{"compound": "SrCoGa4", "space_group": "Pmma", "method": "GGA-PBEsol", "density [g/cm³]": 6.57, "energy above competing phases [meV/atom]": 19, "states at Fermi level [per eV per atom]": 0.34}
{"compound": "MgCd4Te5", "space_group": "I-4m2", "method": "r2SCAN+rVV10", "volume [Å³/atom]": 34}
{"compound": "Sr8AuN4", "space_group": "#166", "method": "r2SCAN+rVV10", "magnetic moment [μB/atom]": 0.0}
{"compound": "Mg5Se4S", "space_group": "#119", "method": "HSEsol", "calculated band gap [eV]": 3.6}
{"compound": "Ga2Ti2O7", "space_group": "#14", "method": "r2SCAN meta-GGA", "formation energy [eV/atom]": -2.7}
{"compound": "Cu2Al2TeS3", "space_group": "C2", "method": "Boltzmann equation in r2SCAN", "share of the lattice thermal conductivity that is tunnelling between modes at 300 K by the Boltzmann equation in r2SCAN [%]": 2.06, "ratio of the best direction's lattice thermal conductivity to the worst's at 300 K by the Boltzmann equation in r2SCAN": 1.26, "lattice thermal conductivity in its worst direction at 300 K by the Boltzmann equation in r2SCAN [W/(m K)]": 5.03, "mean width of the phonons, as a share of their frequency, in r2SCAN at 300 K [%]": 3.2, "mean lattice thermal conductivity at 300 K by the Boltzmann equation in r2SCAN [W/(m K)]": 5.76}
{"compound": "FePt4", "space_group": "I4/m", "method": "r2SCAN meta-GGA", "density [g/cm³]": 18.71, "energy above competing phases [meV/atom]": 66, "cohesive energy [eV/atom]": 5.67, "states at Fermi level [per eV per atom]": 0.99}
{"compound": "Bi3ScS6", "space_group": "#148", "method": "Boltzmann equation in r2SCAN+rVV10", "share of the lattice thermal conductivity that is tunnelling between modes at 300 K by the Boltzmann equation in r2SCAN [%]": 24.00, "ratio of the best direction's lattice thermal conductivity to the worst's at 300 K by the Boltzmann equation in r2SCAN": 1.14, "lattice thermal conductivity in its worst direction at 300 K by the Boltzmann equation in r2SCAN [W/(m K)]": 1.25, "mean width of the phonons, as a share of their frequency, at 300 K by the Boltzmann equation in r2SCAN [%]": 5.40, "mean lattice thermal conductivity at 300 K by the Boltzmann equation in r2SCAN [W/(m K)]": 1.36}
{"compound": "beta-Li3VO4", "method": "an optimally tuned hybrid (PBE-based)", "calculated excess of the least direct gap over the band gap, by the optimally tuned hybrid [eV]": 0.06, "tuned share of exact exchange at short range [%]": 25.9, "spread of the Wannier function that it's tuned on [Å²]": 0.99}
{"compound": "Sr2GaIrO6", "space_group": "#12", "method": "r2SCAN meta-GGA", "formation energy [eV/atom]": -2.1}
{"compound": "CuTiO3", "space_group": "#2", "method": "Boltzmann equation in r2SCAN+U", "remark": "without scattering by spins", "ratio of the best direction's lattice thermal conductivity to the worst's at 300 K by the Boltzmann equation in r2SCAN+U": 2.18, "lattice thermal conductivity in its worst direction at 300 K by the Boltzmann equation in r2SCAN+U [W/(m K)]": 4.65, "mean lattice thermal conductivity in r2SCAN+U at 300 K [W/(m K)]": 8.05}
{"compound": "Nd2CoS", "space_group": "#166", "method": "r2SCAN meta-GGA", "volume [Å³/atom]": 24}
{"compound": "PdIn2S4", "space_group": "I4/m", "system": "temperature: 300", "method": "Boltzmann equation in PET-MAD, on a structure that the potential relaxed and DFT didn't", "share of the lattice thermal conductivity that is tunnelling between modes at 300 K by the Boltzmann equation in a learned potential [%]": 1.16, "share of the heat-carrying phonons' scattering that is by four-phonon collisions at 300 K by the Boltzmann equation in a learned potential [%]": 11.3, "free path beyond which half of the heat is carried at 300 K by the Boltzmann equation in a learned potential [nm]": 64.9, "lattice thermal conductivity along a at 300 K by the Boltzmann equation in a learned potential [W/(m K)]": 7.05, "lattice thermal conductivity along b at 300 K by the Boltzmann equation in a learned potential [W/(m K)]": 7.05, "lattice thermal conductivity along c at 300 K by the Boltzmann equation in a learned potential [W/(m K)]": 7.64}
{"compound": "BaBi2O4", "space_group": "#12", "method": "r2SCAN+rVV10", "magnetic moment [μB/atom]": 0.0}
{"compound": "Hg2ZnS3", "space_group": "Cmc21", "method": "r2SCAN+rVV10", "shear modulus [GPa]": 19, "Young's modulus [GPa]": 52}
{"compound": "GdZn3N3", "space_group": "#194", "method": "r2SCAN meta-GGA", "density [g/cm³]": 7.49, "energy above competing phases [meV/atom]": -42, "cohesive energy [eV/atom]": 3.83}
{"compound": "Ba4Hf3TiO12", "space_group": "#123", "method": "r2SCAN with the gap of HSE06, with independent particles", "film's extinction coefficient k at 532 nm": 0.00, "film's refractive index n at 532 nm": 2.14}
{"compound": "Be4Te3Se", "space_group": "#115", "system": "temperature: 300, carriers: electrons, doping: 19", "method": "strained cells' stresses (r2SCAN+rVV10)", "longitudinal modulus, as AMSET was given it [GPa]": 126}
{"compound": "Fe2Co5Si", "space_group": "#55", "method": "Meep, on r2SCAN", "wire-grid extinction ratio at 248 nm [dB]": 20.4, "wire-grid transmittance at 248 nm [%]": 44}
{"compound": "Sr2Mg2Cd15", "space_group": "#166", "system": "(10-11) slab", "method": "r2SCAN meta-GGA", "surface energy [J/m2]": 0.7}
{"compound": "Li2HfAs2", "space_group": "#164", "method": "r2SCAN+rVV10", "plasma frequency along a [eV]": 1.11, "plasma frequency along b [eV]": 1.11, "plasma frequency along c [eV]": 0.47, "highest plasma frequency of any direction [eV]": 1.11}
{"compound": "LaSnBi", "space_group": "#63", "method": "GGA-PBEsol", "formation energy [eV/atom]": -0.8}
{"compound": "Pd3B", "space_group": "#62", "system": "(021) slab", "method": "r2SCAN meta-GGA", "surface energy [J/m2]": 1.6}
{"compound": "Hf2ZrCo9", "space_group": "R-3m", "method": "r2SCAN meta-GGA", "density [g/cm³]": 10.28, "energy above competing phases [meV/atom]": 43, "cohesive energy [eV/atom]": 5.27, "states at Fermi level [per eV per atom]": 1.01}
{"compound": "ErV4Al8", "space_group": "I4/mmm", "method": "r2SCAN meta-GGA", "remark": "4f moments left out", "largest atomic moment [μB]": 1.85, "magnetisation [T]": 0.00, "size of the spin polarisation at Fermi level [%]": 0.00, "lead of parallel spins over the best other order [meV per magnetic atom]": -219}
{"compound": "Ba2Sc2O5", "space_group": "#55", "method": "PBE0", "calculated least direct gap [eV]": 5.06, "calculated band gap with spin-orbit coupling [eV]": 4.90, "density [g/cm³]": 5.27, "energy above competing phases [meV/atom]": 17}
{"compound": "ScZn12", "space_group": "I4/mmm", "system": "(001) surface", "method": "r2SCAN meta-GGA", "work function [eV]": 4.3}
{"compound": "wurtzite-derived Zn2PN3", "system": "(100) slab", "method": "r2SCAN meta-GGA", "surface energy [J/m2]": 1.4}
{"compound": "Sc4NiGe8", "space_group": "#25", "method": "r2SCAN meta-GGA", "magnetic moment [μB/atom]": 0.0}
{"compound": "InBr2", "space_group": "#52", "method": "r2SCANh, of the electrons alone, at long wavelengths", "birefringence": 0.089, "refractive index": 1.917}
{"compound": "SrTa2Os2", "space_group": "#139", "method": "r2SCAN meta-GGA", "formation energy [eV/atom]": -0.1}
{"compound": "KNb4O6", "space_group": "#123", "method": "r2SCAN meta-GGA", "root-mean-square Fermi velocity [10⁵ m/s]": 4.84}